As1 Au1 Cs2 (Cmcm, #63) (-1.5% isotropic strain within the (001) plane) was studied in AM05, where its strain-induced change in total energy equals 1.724 meV per atom and its half-trace of the in-plane stress tensor (compression negative) equals -0.495 GPa.
B2 P1 Sb1 (R3m, #160) (+1.5% isotropic strain within the (0001) plane) was studied in DFT-r2SCAN, where its strain-induced change in total energy equals 6.455 meV per atom and its half-trace of the in-plane stress tensor (compression negative) equals 4.594 GPa.
Within DFT-r2SCAN, CdHgS2 (I-42d) (+1.5% biaxial strain in the (100) plane, other dimensions held) is found to have a strain-induced change in total energy of 4.352 meV per atom and a half-trace of the in-plane stress tensor (compression negative) of 1.751 GPa.
Cd1 S1 Se1 Zn1 (Pmm2, #25) (+1.2% isotropic strain within the (001) plane) was studied in DFT-PBEsol, where its strain-induced change in total energy equals 1.103 meV per atom and its half-trace of the in-plane stress tensor (compression negative) equals 0.718 GPa.
Within r2SCAN+D3(BJ)-ATM, C7 Ge5 Ti2 (R3m, #160) (-1.2% isotropic strain within the (0001) plane) is found to have a strain-induced change in total energy of 4.887 meV per atom and a half-trace of the in-plane stress tensor (compression negative) of -5.458 GPa.
Within DFT-r2SCAN, Zn3Al (C2/m) (+2% biaxial strain in the (010) plane) (remark: doubtful: the k-mesh, or the interpolation on it, may be too coarse) is found to have a strain-induced change in total energy of 4.697 meV per atom and a half-trace of the in-plane stress tensor (compression negative) of 1.774 GPa.
Within SevenNet-0 (machine-learned potential), K1 O4 Ta1 Tl2 (Cm, #8) (-0.5% isotropic strain within the (001) plane) is found to have a strain-induced change in total energy of 0.158 meV per atom and a half-trace of the in-plane stress tensor (compression negative) of -0.231 GPa.
elemental silicon-III ([001] axis strained uniaxially by +3%) was studied in DFT-r2SCAN, where its strain-induced change in total energy equals 9.375 meV per atom and its tension-positive uniaxial stress equals 5.442 GPa.
Within DFT-r2SCAN, O1 S1 Zn2 (I-42d, #122) (-3.6% isotropic strain within the (100) plane) is found to have a strain-induced change in total energy of 13.37 meV per atom and a half-trace of the in-plane stress tensor (compression negative) of -4.032 GPa.
caesium lead bromide (CsPbBr$_3$) (I4/mcm, #140) (+1.6% isotropic strain within the (110) plane) was studied in DFT (LDA), where its strain-induced change in total energy equals 3.134 meV per atom and its half-trace of the in-plane stress tensor (compression negative) equals 0.831 GPa.
Al1 As1 In2 P2 (I-4m2, #119) (+0.8% isotropic strain within the (001) plane) was studied in PET-OMAD-S+D3(BJ) (machine-learned potential), where its strain-induced change in total energy equals 0.801 meV per atom and its half-trace of the in-plane stress tensor (compression negative) equals 0.653 GPa.
Within DFT-PBEsol, rhombohedral LaGaO3 (R-3c) (+3.6% uniaxial strain along [1-100]) is found to have a strain-induced change in total energy of 10.11 meV per atom and a tension-positive uniaxial stress of 7.584 GPa.
Within DFT-r2SCAN, Cl1 Na1 O2 (C2/c, #15) ([001] axis strained uniaxially by +0.5%) is found to have a strain-induced change in total energy of 0.060 meV per atom and a tension-positive uniaxial stress of 0.262 GPa.
Within DFT-r2SCAN, I3 Rb2 Tl1 (Immm, #71) (-0.75% isotropic strain within the (001) plane) is found to have a strain-induced change in total energy of 0.359 meV per atom and a half-trace of the in-plane stress tensor (compression negative) of -0.163 GPa.
Within rigid-ion Morse (force field), polar orthorhombic zirconium oxide ((010) in-plane biaxial strain of +1%, no out-of-plane cell relaxation) is found to have a strain-induced change in total energy of 4.535 meV per atom and a half-trace of the in-plane stress tensor (compression negative) of 6.172 GPa.
Within PET-OMAD-S+D3(BJ) (machine-learned potential), Cu2 K1 Na1 Se2 (P-3m1, #164) (-3% isotropic strain within the (0001) plane) is found to have a strain-induced change in total energy of 21.23 meV per atom and a half-trace of the in-plane stress tensor (compression negative) of -6.002 GPa.